r2SCAN+U run on CrO(PO4) (space group P42/mbc, No. 135) finished: theoretical density = 3.14 g/cm³, energy relative to competing phases = 45 meV per atom
r2SCAN meta-GGA run on GaPa4Se3 (space group Pm-3m, No. 221) finished: theoretical density = 10.54 g/cm³, energy relative to competing phases = 54 meV per atom, energy of cohesion = 5.54 eV atom⁻¹, DOS at the Fermi level = 1.48 per eV per atom
r2SCAN+U run on YCr2Mo5O12 (space group R3, No. 146) finished: theoretical density = 6.11 g/cm³
rev-vdW-DF2 run on ClF·HF (space group P21, No. 4) finished: theoretical density = 1.92 g/cm³, energy relative to competing phases = 75 meV per atom
r2SCAN+rVV10 run on Ga3Se4 (space group Amm2) finished: theoretical density = 4.63 g/cm³, energy relative to competing phases = 60 meV per atom, energy of cohesion = 3.47 eV atom⁻¹
r2SCAN meta-GGA run on BaPd4Sn12 (space group Im-3, No. 204) finished: theoretical density = 7.67 g/cm³, energy relative to competing phases = 30 meV per atom, energy of cohesion = 3.73 eV atom⁻¹, DOS at the Fermi level = 0.42 per eV per atom
r2SCAN+rVV10 run on Au5Ge2As3 (space group P21, No. 4) finished: theoretical density = 10.94 g/cm³, energy relative to competing phases = 48 meV per atom, energy of cohesion = 3.66 eV atom⁻¹, DOS at the Fermi level = 0.11 per eV per atom
r2SCAN+U run on tungsten sesquioxide (space group R-3c, No. 167) finished: theoretical density = 11.84 g/cm³
r2SCAN meta-GGA run on Pd3InSi4 (space group Cm, No. 8) finished: theoretical density = 6.60 g/cm³, energy relative to competing phases = 73 meV per atom, energy of cohesion = 4.52 eV atom⁻¹, DOS at the Fermi level = 0.24 per eV per atom
r2SCAN meta-GGA run on Dy2Mn3Co7 (space group P-3m1, No. 164) finished: theoretical density = 8.80 g/cm³, energy relative to competing phases = 83 meV per atom, DOS at the Fermi level = 0.49 per eV per atom
r2SCAN meta-GGA run on FeScGaAlN4 (space group Pc, No. 7) finished: theoretical density = 4.44 g/cm³, energy relative to competing phases = 151 meV per atom, energy of cohesion = 5.29 eV atom⁻¹
r2SCAN+rVV10 run on Al2S3 (space group P63mc), no spin finished: theoretical density = 2.55 g/cm³, energy of cohesion = 4.58 eV atom⁻¹ [measured: Al2S3 (P61): cohesive energy = 4.59 eV per atom (heats of formation); Al2S3 (wurtzite): density = 2550 kg/m³]
r2SCAN meta-GGA run on Cu4Ti3S6 (space group P21/m, No. 11) finished: theoretical density = 4.67 g/cm³, energy relative to competing phases = 197 meV per atom, energy of cohesion = 4.54 eV atom⁻¹, DOS at the Fermi level = 0.21 per eV per atom
r2SCAN+rVV10 run on IrZn2Sb (space group P-3m1, No. 164) finished: theoretical density = 10.48 g/cm³, energy of cohesion = 3.54 eV atom⁻¹, DOS at the Fermi level = 0.257 per eV per atom
rev-vdW-DF2 run on GaAlTeSe2 (space group Cc, No. 9) finished: theoretical density = 4.70 g/cm³, energy relative to competing phases = 51 meV per atom
r2SCAN meta-GGA run on TiTa3C (space group P21/m) finished: theoretical density = 12.99 g/cm³, energy relative to competing phases = 71 meV per atom, energy of cohesion = 7.61 eV atom⁻¹, DOS at the Fermi level = 0.80 per eV per atom